Q: What does PBEsol+SOC give for rhombohedral sodium manganese hydride (Na3MnH6) (No. 148) (under biaxial strain of -1.2% in the (11-20) plane)?
A: The magnetic moment is 0.20 Bohr magnetons per atom.

Task: estimate the PBEsol result for cubic titanium ruthenium telluride (TiRuTe) (No. 216).
Answer: polycrystalline shear modulus in the Voigt-Reuss-Hill approximation 57.84 GPa, VRH Young's modulus 155.2 GPa, C11 243.0 GPa, C12 123.9 GPa and C44 56.71 GPa

Q: What does optB88-vdW give for rock-salt InSe (Fm-3m) (+2.25% biaxial strain in the (001) plane, other dimensions held)?
A: The electronic density of states near the Fermi level (within about 0.2 eV) is 0.549 states/eV per atom, the Fermi-surface average of vF is 7.540 10⁵ m/s, the ΔE vs. the undeformed cell is 8.979 meV atom⁻¹ and the ⟨σ∥⟩ (tension positive) is 2.088 GPa.

Task: estimate the PET-OMAD-S (machine-learned potential) result for rhombohedral ordered PbS0.4Se0.6 (No. 166).
Answer: average volume per atom 27.3 Å^3/atom

Task: estimate the PBEsol result for orthorhombic Y-Sc-Ag compound Y3ScAg6 (No. 38).
Answer: computed band gap 0.00 eV

Q: What does r2SCAN give for tetragonal Ta-Ti-W-Mo compound TaTiW4Mo2 (No. 115)?
A: The ab-plane electron-phonon resistivity at 300 K is 5.203 μΩ cm, the c-axis electron-phonon resistivity at 300 K is 5.184 μΩ cm, the electron-phonon interaction constant lambda is 0.227 and the electron MFP at 300 K is 17.33 nm.

Task: estimate the r2SCAN+D3(BJ) result for trigonal Mg2Al2Se3Te2 (No. 164).
Answer: enthalpy of formation -1.04 eV per atom

Task: estimate the r2SCAN+SOC result for MoSn2 (I4/mcm).
Answer: electronic density of states near the Fermi level (within about 0.4 eV) 0.439 states/eV per atom